Calculations on In4PdSr (space group P21/m) with PBEsol yield a density of electronic states g(E) within roughly 0.4 eV on either side of the Fermi level of 0.392 states/eV per atom.
Calculations on Mo3W4Nb2 (space group P-3m1) with LDA yield a computed band gap Eg of 0.0 eV.
Calculations on In substituting for Zn (3-fold site) in CdZnSiO4 (space group Cm) (1 in 4) with PET-OMat-S+D3(BJ) (machine-learned potential) yield a substitutional energy of 1.2 eV.
With TM, we obtain for the (10-10) surface of AlTa (space group P63/mmc) (t_film = 12.6 Å) a workfunction of 4.4 eV.
Calculations on InIrO4 (space group I41md) with optB88-vdW (remark: doubtful: it includes the strain energy of another functional's geometry) yield a ΔEf of -1.2 eV per atom.
Calculations on Ba2MgUO6 (space group Fm-3m) with r2SCAN yield a computed largest gap near EF of 2.329 eV and a computed HOMO-LUMO gap of 2.329 eV.
With r2SCAN, we obtain for a neutral Ta-on-Nb antisite defect (Ta_Nb) (next to 4 Mo and 4 Nb) in Mo3Nb2Ta (space group Pmma) (24-atom simulation cell) a density of electronic states g(E) within roughly 0.4 eV on either side of the Fermi level of 0.726 states/eV per atom.
With rMS-RPBEl, we obtain for the (11-20) surface of SrZrPI (space group R3m) (6.0 Å film) a density of electronic states g(E) within roughly 0.2 eV on either side of the Fermi level of 0.602 states/eV per atom.
With r2SCAN+rVV10, we obtain for the (010) surface of CoCu2Al (space group C2/m) (6.7 Å film) a workfunction of 4.3 eV.
Calculations on Sc8Y (space group I4/mmm) with PET-OMat-S (machine-learned potential) (remark: without LO-TO splitting) yield an ω_max(Γ) of 181 1/cm.
Calculations on a neutral native Bi interstitial (Bi_i) in BiSnCuCo (space group P3m1) (36-atom cell, chemical potentials of the pure elements) with r2SCAN (remark: doubtful: the cell, or its vacuum, may be too small for this result) yield a ΔEf of 2.5 eV.
Calculations on Cs4ClF3 (space group Pm-3m) with PBEsol yield a theoretical density of 4.164 g/cm3, a mean nearest-neighbour (NN) spacing of 3.145 angstrom, a unit cell dimension a of 6.290 angstrom, a mean bond length at the F site for 6-fold coordination of 3.145 angstrom and a mean bond length at the Cl site for 6-fold coordination of 3.145 angstrom.
With r2SCAN+SOC, we obtain for Te substituting for Se in Zr5Pb3Se (space group P63/mcm) (1 in 4) a density of electronic states g(E) within roughly 0.4 eV on either side of the Fermi level of 0.469 states/eV per atom.
Calculations on ZnInSn (space group F-43m) with HSE06 yield a density of electronic states g(E) within roughly 0.4 eV on either side of the Fermi level of 0.396 states/eV per atom.
Calculations on the (100) surface of Bi2AuCa (space group I4/mmm) (t_film = 9.4 Å) with PBEsol yield a surface energy γ of 0.6 J/m2.
With optB88-vdW, we obtain for a Pt atom occupying a Pd lattice site (Pt_Pd) in CuPd2Mg (space group P4/mmm) (1/16 substitution) (remark: doubtful: it includes the strain energy of another functional's geometry) a substitutional energy of -0.2 eV.
Calculations on the (10-10) surface of Al6Ga2Co (space group P-62m) (t_film = 17.8 Å) with r2SCAN+rVV10 yield a density of electronic states g(E) within roughly 0.2 eV on either side of the Fermi level of 0.304 states/eV per atom.
With r2SCAN, we obtain for the (110) surface of Ta2Ru3 (space group I4/mmm) (8.9 Å film) a mean nearest-neighbour (NN) spacing of 2.564 angstrom, a vertical distance between the film's topmost and bottommost nuclei of 6.820 angstrom and a minimum nearest-neighbour distance of 2.493 angstrom.
With r2SCAN, we obtain for PtZn4Co4 (space group Cm) a density of electronic states g(E) within roughly 0.4 eV on either side of the Fermi level of 0.632 states/eV per atom, a DOS spin polarization near EF of -52.33 % and a maximum spin magnetic moment on a single atom of 1.738 μB.
With PBEsol, we obtain for the (111) surface of Hf6Zr2N (space group Fm-3m) (20.6 Å film) a surface energy γ of 1.9 J/m2.
Calculations on the (110) surface of W2TaTi (space group F-43m) (t_film = 4.5 Å) with AM05 yield a density of electronic states g(E) within roughly 0.2 eV on either side of the Fermi level of 1.375 states/eV per atom.
With PET-OMat-S (machine-learned potential), we obtain for the (100) surface of InCuHf2 (space group I4/mmm) (t_film = 8.8 Å) a surface energy γ of 1.5 J/m2.
With MN15, we obtain for a N atom occupying an O lattice site (N_O) in La2O3 (space group R-3c) (1/18 substitution) a computed HOMO-LUMO gap of 4.250 eV, a net magnetic moment of the simulation cell (spin only) of 1 μB and a maximum spin magnetic moment on a single atom of 0.521 μB.
Measurements on undoped Mg3V2O8 (Cmce) find an optical gap of 3.85 eV (fundamental absorption boundary, optical absorption). With r2SCAN, we obtain for Cu substituting for V in Mg3V2O8 (space group Cmce) (1 in 4) (remark: doubtful) a computed largest gap near EF of 1.941 eV.